In8GeSiO16 [P-1], at 6 GPa; DFT (PBEsol); length of lattice vector a: 6.309 Å; b: 6.455 Å; c lattice constant: 8.255 Å; mass per unit volume: 6.624 g/cc; mean nearest-neighbor separation: 1.960 Å; shortest O–neighbor distance in the first coordination shell: 1.741 Å
HfNbV$_2$O$_8$ [P2/m], (001)-plane biaxial strain: +4.5%; DFT-LDA; length of lattice vector a: 4.818 Å; b: 3.146 Å; c lattice constant: 8.691 Å; mass per unit volume: 6.318 g/cc; mean nearest-neighbor separation: 1.958 Å; shortest Hf–neighbor distance in the first coordination shell: 2.058 Å
Mn$_2$SeTe [P$\bar{6}$m2]; DFT (PBE); length of lattice vector a: 3.929 Å; c lattice constant: 6.366 Å; mass per unit volume: 6.173 g/cc; mean nearest-neighbor separation: 2.740 Å
Hf$_2$ZrTiO$_8$ [Pm], uniaxially strained by -0.8% along [010]; DFT (PBEsol); length of lattice vector a: 5.325 Å; b: 3.365 Å; c lattice constant: 7.604 Å; mass per unit volume: 7.859 g/cc; mean nearest-neighbor separation: 2.022 Å; shortest Ti–neighbor distance in the first coordination shell: 1.950 Å
HgZnSSe [R3m], -3.6% uniaxial strain along [0001]; DFT (PBEsol); length of lattice vector a: 4.085 Å; c lattice constant: 19.55 Å; mass per unit volume: 6.646 g/cc; mean nearest-neighbor separation: 2.432 Å; shortest Se–neighbor distance in the first coordination shell: 2.408 Å; distance from Se to its farthest first-shell neighbor: 2.593 Å
Nb$_3$AsP$_2$ [C2], (100)-plane biaxial strain: +0.8%; r2SCAN meta-GGA; length of lattice vector a: 4.769 Å; b: 11.64 Å; c lattice constant: 7.600 Å; mass per unit volume: 6.898 g/cc; mean nearest-neighbor separation: 2.554 Å; distance from As to its farthest first-shell neighbor: 2.631 Å
Nb$_5$VN$_3$ [Cm], (001)-plane biaxial strain: -1.5%; DFT (PBE); length of lattice vector a: 5.158 Å; b: 8.982 Å; c lattice constant: 4.990 Å; mass per unit volume: 8.012 g/cc; mean nearest-neighbor separation: 2.092 Å; shortest Nb–neighbor distance in the first coordination shell: 2.117 Å
Cd$_2$Mg$_2$S$_3$Te [Pmmm], at a pressure of 4 GPa; r2SCAN meta-GGA; length of lattice vector a: 3.839 Å; b: 5.474 Å; c lattice constant: 7.716 Å; mass per unit volume: 5.091 g/cc; mean nearest-neighbor separation: 2.661 Å; shortest Cd–neighbor distance in the first coordination shell: 2.599 Å